Simulation summary

formula; space group; system; method; result
Mg5ZnO6; P4/mmm; -; DFT (r2SCAN); "lattice constant a 2.978 Å; lattice constant c 12.63 Å; density 4.196 g/cm³; mean distance to the nearest neighbour 2.095 Å; shortest distance from Zn to its first shell of neighbours 2.106 Å; longest distance from Zn to its first shell of neighbours 2.138 Å"
AlB3P2As2; P3m1; (0001)-plane biaxial strain: +2%; DFT (r2SCAN); "lattice constant a 3.473 Å; lattice constant c 11.61 Å; density 3.712 g/cm³; mean distance to the nearest neighbour 2.068 Å; shortest distance from B to its first shell of neighbours 1.985 Å; longest distance from B to its first shell of neighbours 2.126 Å"